Formula, Space group, Case, Method, Average Mössbauer isomer shift (IS) referenced to ruthenium metal [mm/s]
Ru3Ir, Pmm2, ruthenium-99 Mössbauer spectra, r2SCAN, -0.04
Y4MgRu3, P4/mmm, ruthenium-99 Mössbauer spectra, r2SCAN, -0.14
Ta3VRu2, Cmmm, 99Ru Mössbauer spectrum, r2SCAN, 0.02
Ti3Ru4Zn, R-3m, ruthenium-99 Mössbauer spectra, r2SCAN, -0.12
Zr2Ru3Al, P4/mmm, 99Ru Mössbauer spectrum, r2SCAN, -0.20
Sc6Ru5Zn, Immm, ruthenium-99 Mössbauer spectra, r2SCAN, -0.10
Y16Ru5In14, P2/m, ruthenium-99 Mössbauer spectra, r2SCAN, -0.12
Sc3Ta3Ru10B4, Amm2, ruthenium-99 Mössbauer spectra, r2SCAN, -0.14
Sr10MnRu4O20, I4/mmm, ruthenium-99 Mössbauer spectra, r2SCAN, -0.25
MnRu5Al6, Immm, ruthenium-99 Mössbauer spectra, r2SCAN, -0.41
V3Ru4Si, R-3m, ruthenium-99 Mössbauer spectra, r2SCAN, -0.11
Ta5FeRu4, P4/mmm, ruthenium-99 Mössbauer spectra, r2SCAN, 0.00